Simulation summary

crystal, symmetry, theory, result
Ag2Sc2ZrS6, "P-31m, #162", hybrid DFT (HSE06), calculated band gap Eg 1.7 eV
Ca3Ta3WN8, "R-3m, #166", DFT (r2SCAN), interband contribution to ε2 at 0.5 eV 19; interband contribution to ε2 at 0.75 eV 7.2; interband contribution to ε2 at 1 eV 2.6; interband contribution to ε2 at 1.25 eV 1.3; interband contribution to ε2 at 1.5 eV 1.5; interband contribution to ε2 at 2 eV 1.7
In2UI8, "C2/m, #12", r²SCAN+rVV10, heat of formation -0.8 eV per atom
GdAg2In, "Fm-3m, #225", DFT (r2SCAN), d ln M/d ln V 0.05; bulk modulus of elasticity 82.5 GPa
Zr2BSe, "R-3m, #166", DFT (r2SCAN), number of 4d electrons per zirconium atom in filled states 2.9; occupied Zr 4d band centre relative to EF -2.83 eV; number of 2p electrons per boron atom in filled states 2.6; occupied B 2p band centre relative to EF -2.02 eV; number of 4p electrons per selenium atom in filled states 4.6; occupied Se 4p band centre relative to EF -4.55 eV
TaNbZn4, F-43m, DFT (r2SCAN), elastic tensor component C11 305 GPa; elastic tensor component C12 91.8 GPa; elastic tensor component C44 98.8 GPa
La3GaSe6, "Cmc21, #36", r²SCAN+rVV10, density-of-states mass of conduction electrons 2.2 mₑ; effective density of states at the conduction band edge at 300 K 8.3e+19 cm^-3; CB1–CB2 separation 0.00 eV; hole effective mass mp* 1.5 mₑ; density of states effective mass of holes 2.3 mₑ; effective density of states at the valence band edge at 300 K 8.9e+19 cm^-3
ZrPt3Al2, P63/mmc, DFT (r2SCAN), Re εr at 633 nm wavelength 5.8; imaginary permittivity ε″ at 633 nm 13
ZnCrSiO5, P-1, r²SCAN+U, electron effective mass in a direction tilted 5 degrees from the c axis 1.2 mₑ; electron mass 27° off the [111] direction 1.4 mₑ; electron mass 2° off the [1−10] direction 22 mₑ
Hf5NbSi4, "P4/m, #83", DFT (r2SCAN), elastic tensor component C16 -3.3 GPa
K2CeCu2S4, "C2/m, #12", DFT (r2SCAN), average net Bader charge per K atom 0.82 e; average net Bader charge per Ce atom 1.90 e; average net Bader charge per Cu atom 0.48 e; average net Bader charge per S atom -1.12 e
CdIn2TiO6, R3, DFT (r2SCAN), density-of-states mass of conduction electrons 0.36 mₑ; effective density of states at the conduction band edge at 300 K 5.5e+18 cm^-3; CB1–CB2 separation 0.77 eV; hole effective mass mp* 1.8 mₑ; density of states effective mass of holes 3.2 mₑ; effective density of states at the valence band edge at 300 K 1.4e+20 cm^-3